First-principles data

We ran r2SCAN+rVV10 on 1T-SnSe<sub>2</sub> (P-3m1, #164) and found that its average on-site force constant of Sn is 145 N/m and its average on-site force constant of Se is 105 N/m.

When monoclinic Cu<sub>3</sub>K<sub>2</sub>P<sub>4</sub>O<sub>12</sub>F<sub>4</sub> (P2<sub>1</sub>/c, #14) is calculated with r²SCAN (remark: without LO-TO splitting), the highest-frequency Γ mode without LO–TO splitting is 1200 cm^-1.

When tetragonal Sm<sub>2</sub>O<sub>2</sub>Te (I4/mmm, #139) (calculated at 300 K) is calculated with r²SCAN, the median phonon mean free path for heat conduction is 9.9 nm, the thermal-conductivity-weighted median phonon group velocity is 2.4 km s⁻¹ and the median relaxation time of heat-carrying phonons is 5.3 ps.

We ran r2SCAN+U on inverse spinel Fe<sub>2</sub>NiO<sub>4</sub> (Imma, #74) (calculated at 600 K) and found that its phonon thermal conductivity in the a direction inside one 100 nm grain is 7.7 W/m-K, its intragranular κ<sub>lat</sub> along the b axis (grain size 100 nm) is 6.9 W/m-K and its lattice thermal conductivity κ<sub>L</sub> of an individual 100 nm crystallite along the c axis is 6.8 W/m-K.

We ran r²SCAN on Mg2GeO4 (Imma) (at 300 K) and found that its 50% thermal conductivity accumulation frequency is 85 cm^-1 and its 90% thermal conductivity accumulation frequency is 220 cm^-1.

We ran r2SCAN+rVV10 on tetragonal PtCs<sub>2</sub>Cl<sub>4</sub> (P4/mmm, #123) and found that its average on-site force constant of Cs is 32 N/m, its average on-site force constant of Pt is 259 N/m and its average on-site force constant of Cl is 87 N/m.

We ran r²SCAN on M-type TaYO<sub>4</sub> (calculated at 600 K) and found that its 50% thermal conductivity accumulation frequency is 75 cm^-1 and its 90% thermal conductivity accumulation frequency is 392 cm^-1.

When trigonal W<sub>3</sub>Se<sub>2</sub>S<sub>4</sub> (P3m1, #156) is calculated with r2SCAN+rVV10, the average volume per atom is 19.5 Å^3/atom.